{"formula": "La4Au2O", "sg": "I4/mmm", "xc": "MACE-MPA-0 (machine-learned potential)", "G_Hill [GPa]": 24.19, "Young's modulus (Voigt–Reuss–Hill average) [GPa]": 65.12, "C11 [GPa]": 101.0, "C12 [GPa]": 52.19, "C13 [GPa]": 56.39, "C33 [GPa]": 103.8}
{"formula": "Ag2CdGeTe3Se", "sg": "Cm", "xc": "MACE-MPA-0 (machine-learned potential)", "G_Hill [GPa]": 10.99, "Young's modulus (Voigt–Reuss–Hill average) [GPa]": 29.89, "highest phonon frequency at q = 0 for the cell used in the calculation [1/cm]": 200.7, "enthalpy of mixing ΔH_mix from the I-42m end members Ag2CdGeTe4 and Ag2CdGeSe4 [meV/atom]": 0.485, "polycrystalline Poisson's ratio ν (Hill average)": 0.359, "longitudinal acoustic velocity (polycrystalline average) [km s⁻¹]": 2.986}
{"formula": "Rb2H2Se", "sg": "C2/c", "xc": "PBEsol", "G_Hill [GPa]": 6.25, "Young's modulus (Voigt–Reuss–Hill average) [GPa]": 16.55, "polycrystalline Poisson's ratio ν (Hill average)": 0.324, "longitudinal acoustic velocity (polycrystalline average) [km s⁻¹]": 2.679, "vt (polycrystal) [km s⁻¹]": 1.368}
{"formula": "Pd8CuAu", "sg": "Cmmm", "xc": "PET-OMAD-S (machine-learned potential)", "G_Hill [GPa]": 45.01, "Young's modulus (Voigt–Reuss–Hill average) [GPa]": 125.2, "highest phonon frequency at q = 0 for the cell used in the calculation [1/cm]": 226.5, "enthalpy of mixing ΔH_mix from the I4/mmm end members Pd4Cu and Pd4Au [meV/atom]": 0.549, "polycrystalline Poisson's ratio ν (Hill average)": 0.391, "longitudinal acoustic velocity (polycrystalline average) [km s⁻¹]": 4.441}
{"formula": "ordered Ge0.25Si0.75", "sg": "P-6m2", "xc": "PBEsol", "G_Hill [GPa]": 58.61, "Young's modulus (Voigt–Reuss–Hill average) [GPa]": 143.8, "C11 [GPa]": 176.0, "C12 [GPa]": 50.58, "C13 [GPa]": 33.44}
{"formula": "ordered In0.6Ga0.4P0.8Sb0.2", "sg": "R3m", "xc": "PBEsol", "G_Hill [GPa]": 31.88, "Young's modulus (Voigt–Reuss–Hill average) [GPa]": 81.95, "C11 [GPa]": 110.7, "C12 [GPa]": 39.44, "C13 [GPa]": 35.47, "C33 [GPa]": 131.7}
{"formula": "K4ZnBi2", "sg": "R-3m", "xc": "PET-OMAD-S (machine-learned potential)", "G_Hill [GPa]": 5.70, "Young's modulus (Voigt–Reuss–Hill average) [GPa]": 14.70, "C11 [GPa]": 21.28, "C12 [GPa]": 7.59, "C13 [GPa]": 4.58, "C33 [GPa]": 28.37}
{"formula": "InYScAl", "sg": "F-43m", "xc": "SevenNet-0 (machine-learned potential)", "G_Hill [GPa]": 12.07, "Young's modulus (Voigt–Reuss–Hill average) [GPa]": 34.27, "C11 [GPa]": 75.01, "C12 [GPa]": 68.28, "C44 [GPa]": 26.25, "polycrystalline Poisson's ratio ν (Hill average)": 0.419}
{"formula": "KTaN2", "sg": "I-42d", "xc": "PET-MAD-S 1.6 (machine-learned potential)", "G_Hill [GPa]": 21.74, "Young's modulus (Voigt–Reuss–Hill average) [GPa]": 57.41, "C11 [GPa]": 105.7, "C12 [GPa]": 26.21, "C13 [GPa]": 38.53, "C33 [GPa]": 67.35}
{"formula": "BaAg2ZnSn", "sg": "Imm2", "xc": "PET-OMat-S (machine-learned potential)", "G_Hill [GPa]": 12.37, "Young's modulus (Voigt–Reuss–Hill average) [GPa]": 34.01, "polycrystalline Poisson's ratio ν (Hill average)": 0.375, "longitudinal acoustic velocity (polycrystalline average) [km s⁻¹]": 2.979, "vt (polycrystal) [km s⁻¹]": 1.334, "θD from elastic constants [K]": 151.9}
{"formula": "In3GaSe2S2", "sg": "R3m", "xc": "rVV10", "G_Hill [GPa]": 15.95, "Young's modulus (Voigt–Reuss–Hill average) [GPa]": 40.70, "C11 [GPa]": 71.70, "C12 [GPa]": 22.66, "C13 [GPa]": 14.92}
{"formula": "ordered GeSe0.75S0.25", "sg": "Cm", "xc": "PET-OMat-S (machine-learned potential)", "G_Hill [GPa]": 5.82, "Young's modulus (Voigt–Reuss–Hill average) [GPa]": 14.98, "polycrystalline Poisson's ratio ν (Hill average)": 0.287, "longitudinal acoustic velocity (polycrystalline average) [km s⁻¹]": 2.223, "vt (polycrystal) [km s⁻¹]": 1.214, "θD from elastic constants [K]": 130.6}
{"formula": "WMoGeSi3", "sg": "Cm", "xc": "PET-OMAD-S (machine-learned potential)", "G_Hill [GPa]": 155.2, "Young's modulus (Voigt–Reuss–Hill average) [GPa]": 370.2, "polycrystalline Poisson's ratio ν (Hill average)": 0.193, "longitudinal acoustic velocity (polycrystalline average) [km s⁻¹]": 6.800, "vt (polycrystal) [km s⁻¹]": 4.194, "θD from elastic constants [K]": 575.7}
{"formula": "ordered Si0.5Ge0.125Sn0.375", "sg": "Cmm2", "xc": "HSE06", "G_Hill [GPa]": 45.45, "Young's modulus (Voigt–Reuss–Hill average) [GPa]": 111.7, "polycrystalline Poisson's ratio ν (Hill average)": 0.229, "empirical Vickers hardness estimate [GPa]": 6.862, "longitudinal acoustic velocity (polycrystalline average) [km s⁻¹]": 5.413, "vt (polycrystal) [km s⁻¹]": 3.209}
{"formula": "Pt4Cu", "sg": "I4/mmm", "xc": "EAM (force field)", "G_Hill [GPa]": 66.23, "Young's modulus (Voigt–Reuss–Hill average) [GPa]": 182.2, "C11 [GPa]": 355.0, "C12 [GPa]": 190.1, "C13 [GPa]": 214.1, "C33 [GPa]": 265.6}
{"formula": "NaAgAsCl6", "sg": "C2", "xc": "PBEsol", "G_Hill [GPa]": 5.78, "Young's modulus (Voigt–Reuss–Hill average) [GPa]": 15.46, "polycrystalline Poisson's ratio ν (Hill average)": 0.337, "longitudinal acoustic velocity (polycrystalline average) [km s⁻¹]": 2.772, "vt (polycrystal) [km s⁻¹]": 1.374, "θD from elastic constants [K]": 156.6}
{"formula": "ordered Mg0.5Zn0.5IrGa", "sg": "P-3m1", "xc": "PET-MAD-S 1.6 (machine-learned potential)", "G_Hill [GPa]": 53.13, "Young's modulus (Voigt–Reuss–Hill average) [GPa]": 142.0, "C11 [GPa]": 264.8, "C12 [GPa]": 112.9, "C13 [GPa]": 89.37, "C33 [GPa]": 207.0}
{"formula": "InAl5As6", "sg": "C222", "xc": "PET-OMat-S+D3(BJ) (machine-learned potential)", "G_Hill [GPa]": 37.14, "Young's modulus (Voigt–Reuss–Hill average) [GPa]": 94.63, "polycrystalline Poisson's ratio ν (Hill average)": 0.274, "empirical Vickers hardness estimate [GPa]": 5.608, "longitudinal acoustic velocity (polycrystalline average) [km s⁻¹]": 5.396, "vt (polycrystal) [km s⁻¹]": 3.011}
{"formula": "BeAlGaTe3Se", "sg": "P1", "xc": "B3LYP+SOC", "G_Hill [GPa]": 24.91, "Young's modulus (Voigt–Reuss–Hill average) [GPa]": 60.66, "highest phonon frequency at q = 0 for the cell used in the calculation [1/cm]": 431.6, "enthalpy of mixing ΔH_mix from the P1 end members BeAl2Te3Se and BeGa2Te3Se [meV/atom]": 1.040, "polycrystalline Poisson's ratio ν (Hill average)": 0.218, "longitudinal acoustic velocity (polycrystalline average) [km s⁻¹]": 3.843}
{"formula": "Zr2NbNi2", "sg": "Immm", "xc": "PET-OMat-S (machine-learned potential)", "G_Hill [GPa]": 25.12, "Young's modulus (Voigt–Reuss–Hill average) [GPa]": 70.95, "polycrystalline Poisson's ratio ν (Hill average)": 0.412, "longitudinal acoustic velocity (polycrystalline average) [km s⁻¹]": 4.742, "vt (polycrystal) [km s⁻¹]": 1.833, "θD from elastic constants [K]": 238.6}
{"formula": "ordered In0.5Ga0.5P0.5Sb0.5", "sg": "P222_1", "xc": "r2SCAN", "G_Hill [GPa]": 33.13, "Young's modulus (Voigt–Reuss–Hill average) [GPa]": 83.68, "polycrystalline Poisson's ratio ν (Hill average)": 0.263, "empirical Vickers hardness estimate [GPa]": 5.002, "longitudinal acoustic velocity (polycrystalline average) [km s⁻¹]": 4.473, "vt (polycrystal) [km s⁻¹]": 2.537}
{"formula": "SnSi5C6", "sg": "P3m1", "xc": "PET-OMAD-S (machine-learned potential)", "G_Hill [GPa]": 146.8, "Young's modulus (Voigt–Reuss–Hill average) [GPa]": 352.2, "C11 [GPa]": 409.8, "C12 [GPa]": 106.1, "C13 [GPa]": 61.80, "C33 [GPa]": 480.4}
{"formula": "NiRh3Si8", "sg": "Pm-3m", "xc": "PET-OMAD-S (machine-learned potential)", "G_Hill [GPa]": 43.24, "Young's modulus (Voigt–Reuss–Hill average) [GPa]": 119.1, "highest phonon frequency at q = 0 for the cell used in the calculation [1/cm]": 394.2, "enthalpy of mixing ΔH_mix from the Fm-3m end members NiSi2 and RhSi2 [meV/atom]": -22.97, "polycrystalline Poisson's ratio ν (Hill average)": 0.377, "longitudinal acoustic velocity (polycrystalline average) [km s⁻¹]": 6.195}
{"formula": "Hf2Nb2CN3", "sg": "P4/mmm", "xc": "SevenNet-0 (machine-learned potential)", "G_Hill [GPa]": 101.0, "Young's modulus (Voigt–Reuss–Hill average) [GPa]": 270.7, "C11 [GPa]": 563.6, "C12 [GPa]": 166.2, "C13 [GPa]": 151.1, "C33 [GPa]": 495.6}